Calculations on the band of the torsion of OH bonded to Si (one mode per cell) at the reacting site before the step Hf-O-H* + InMe3 → Hf-O-InMe2* + CH4 (earlier: HfCl4 binds at O-H and loses Cl as HCl, then H2O replaces the grafted group's Cl with OH, releasing HCl (three times)) on alpha-cristobalite SiO2 (101) surface carrying 4.9 × 10¹⁴ single silanols/cm² (simulation cell of 1.6 nm²) with r²SCAN+rVV10 (remark: not checked against measurements) yield an IR intensity per cell from the dynamic dipole normal to the surface of 24 km/mol.